Simulation summary

Task: estimate the r2SCAN+rVV10 result for a free-standing (111) film of 5 cation layers cut from polar orthorhombic (Pca21) HfO2 (polar axis c, 1×2 cell, with 3 × (OH⁻ added on the positive face and H⁺ added on the negative face) per 90 Å² cell) (remark: not checked against measurements; includes the effect of the field from its faces' net charge).
Answer: surface excess energy per unit area relative to the parent crystal and gaseous H₂O at 0 K, averaged over both sides 1.173 J/m2, energy with respect to the bulk monoclinic (P21/c) phase and isolated H₂O at 0 K 373.5 meV per cation and ΔE_rxn per pair of charges added to the faces (clean-slab reference, H₂O consumed, exothermic if negative) -2.207 eV